Computed values

Nb6C2ON3 [Cm] by PBEsol (remark: without LO-TO splitting) -> top optical phonon 727 cm-1
Al2B2GaP5 [Cm, monoclinic] by r2SCAN (remark: without LO-TO splitting) -> top optical phonon 687 cm-1
O6Pd2PtRe [Cmmm, orthorhombic] by r2SCAN (remark: without LO-TO splitting) -> top optical phonon 622 cm-1
Ca2LaS3 [P-3m1, trigonal] by BLYP (remark: without LO-TO splitting) -> top optical phonon 283 cm-1
BrClH2Na4O2 [Pm, monoclinic], -3% uniaxial strain along [010] by r2SCAN (remark: without LO-TO splitting) -> top optical phonon 3763 cm-1
AuBa2O3 [Immm, orthorhombic] by LDA (remark: without LO-TO splitting) -> top optical phonon 499 cm-1
Sr4SeS2Te [Pmmm] by PBEsol (remark: without LO-TO splitting) -> top optical phonon 214 cm-1
Hf5S2Se6Te2 [P3m1, trigonal] by r2SCAN+rVV10 (remark: without LO-TO splitting) -> top optical phonon 305 cm-1